crystal  space group  case  functional  remark  defect formation energy [eV]
t-ZrO₂  -  neutral Zrᵢ, 24-atom supercell, Zr-rich conditions  LAK  doubtful: it includes the strain energy of another functional's geometry  5.01
zinc-blende AlP  -  neutral V_Al, 32-atom supercell, P-rich conditions  PBE  doubtful: it includes the strain energy of another functional's geometry  3.79
AlPO₄  I4̄, no. 82  neutral V_P, biaxially strained by -1.5% in the (001) plane, supercell of 48 atoms, pure-element chemical potentials  LDA  doubtful: it includes the strain energy of another functional's geometry  17.09
Ga₃AlP₃As  R3m, no. 160  neutral V_P (site 3 of 3), relative to the pure elements, supercell of 32 atoms  PBE+D3(BJ)  doubtful: it includes the strain energy of another functional's geometry  3.34
Zr₃CN  R3̄, no. 148  neutral Oᵢ, relative to the pure elements, supercell of 30 atoms  MACE-MPA-0 (machine-learned potential)  -  -4.84
Si3C2Ge  C2  neutral Si vacancy (next to 3 C and 1 Ge), 36-atom cell, from the pure elements  PBE  doubtful  0.74
TiNbCN  P4/mmm, no. 123  neutral V_C, relative to the pure elements, supercell of 32 atoms  MACE-MPA-0 (machine-learned potential)  -  0.69
Al2AsP  P3m1  neutral Al vacancy (next to 3 As and 1 P), 32-atom cell, from the pure elements  PET-OMat-S (machine-learned potential)  -  3.89
InAlN₂  P3m1, no. 156  neutral V_N (next to 1 Al and 3 In), relative to the pure elements, supercell of 36 atoms  PBE  -  1.66
GeSi3  C2/m  neutral Si vacancy (next to 2 Ge and 2 Si), 32-atom cell, Ge-rich  PET-MAD-S 1.6 (machine-learned potential)  -  3.57
NiTe₂  Pa3̄, no. 205  neutral V_Te, 24-atom supercell, Te-rich conditions  r2SCAN  doubtful: it includes the strain energy of another functional's geometry  1.30
ZnAlInSe₄  I4̄, no. 82  neutral Cuᵢ, relative to the pure elements, supercell of 35 atoms  r2SCAN  doubtful  1.27